Computed values

crystal & system & method & remark & result \\
\hline
clean monoclinic HfO2(001) slab & Ta atom (bonded to 5 Cl, and to O of the surface) of intact adsorbed TaCl5, surface coverage 0.95 nm⁻² & PBEsol ΔSCF on r²SCAN+rVV10 geometries & its lab check passed, but had no case like this; the surface is metastable, as it has a lower form; its calibration, in a metal, may not carry over; at best metastable, as a reacted form is lower; less sure for a transition metal in a compound & Ta 4f7/2 binding energy (referenced to the vacuum level of the adsorbate-free surface, calibrated to one measured line) 31.84 eV \\
dissociative electron ionisation of isolated Fe(CO)3(N2) (products: Fe(CO)3, N2⁺, 2 e⁻) & - & CCSD(T)//ωB97X-D3(BJ) & not checked against measurements; some of this molecule's thresholds have a large triples correction; spin-contaminated & minimum energy thermochemically required for the reaction at 0 K 16.35 eV \\
an O vacancy with added F near the interface of Al2SiO5 on GaN(0001) & 0.8 Å into the amorphous Al2SiO5 from interface 1, the Ga face, (0001), of GaN against Al2SiO5 & DFT-HSE06 & one site in one model; a lower structure may be missing; not checked against measurements & binding energy of F in the p-type limit (E_F at the GaN VBM, free-atom reference, positive if bound) 3.64 eV; energy released on binding a free F atom with the Fermi level in the middle of the GaN band gap 5.25 eV \\
theta-Al2O3 & pair made of a vacancy on the O sublattice and Ga at the Al position (V_{O}–Ga_{Al}), charge +1, spin 1/2, on the Al site with 4 O at a mean 1.77 Å and the O site with 3 Al at a mean 1.83 Å, about Cs symmetry, nucleus: O with 3 Al at 1.77 to 1.89 Å, 3.39 Å from the atom with the most spin, mean of 2 alike & DD-PBE0 on HSE06 geometries & this charge is never the stable one & isotropic hyperfine interaction with the oxygen-17 nucleus -6.77 MHz; anisotropic ¹⁷O hyperfine coupling constant b (A∥ = a + 2b) -1.89 MHz; e²qQ/h for ¹⁷O 3.61 MHz; Voronoi spin population of the atom 0.014 electrons \\